SrCaZnN2 (Cmcm)
functional: optB88-vdW
remark: doubtful: it includes the strain energy of another functional's geometry
energy of mixing from Ca2ZnN2 and Sr2ZnN2 in the I4/mmm structure: 26.54 meV/atom

SrCa3Zn2N4 (Amm2)
functional: optB88-vdW
remark: doubtful: it includes the strain energy of another functional's geometry
energy of mixing from Ca2ZnN2 and Sr2ZnN2 in the I4/mmm structure: 25.67 meV/atom